r2SCAN+rVV10 gives a surface Si atom (bonded to 3 O and C; 2.7 Å below the adsorbate-free surface's top heavy atom) beside reacted XeF2 (split into Xe (with no bond to the surface), CH3F (with CH3 from the slab, with no bond to the surface) and F (on Si)) on amorphous SiO2 with a surface Si-CH3 density of 4.1 nm⁻² (at a coverage of 0.69/nm²) (remark: one small patch, and a learned potential made the glass; other products may be lower) a shortest Si-O bond distance of 1.64 Å, a maximum bond distance r_max(Si–O) of 1.65 Å and a bond distance R(Si–C) of 1.84 Å.